First-principles data

[LAK + Landauer transport] P at the Σ19 (331)[1-10] symmetric tilt grain boundary in fcc Cu, substituting for Cu, 3.59 solute atoms per nm² (remark: the same calculation in r2SCAN missed its lab check on pure metals' clean boundaries; may not be converged): solute-induced increase in specific grain boundary resistance = 0.213 fΩ m², area-specific resistance = 0.477 fΩ m², R̄ = 35.5 %, areal Landauer conductance = 0.7447 ×10¹⁵ S/m²
[PBEsol + SOC + Landauer transport] Cu at the Σ9 (114)[11̄0] symmetric tilt grain boundary in fcc Ir, substitutional (Ir replaced), solute loading 3.19 atoms per nm² (remark: the same calculation in r2SCAN missed its lab check on pure metals' clean boundaries; a lower structure may exist; may not be converged): solute-induced increase in specific grain boundary resistance = 0.043 fΩ m², area-specific resistance = 0.628 fΩ m², R̄ = 55.0 %, areal Landauer conductance = 0.8767 ×10¹⁵ S/m²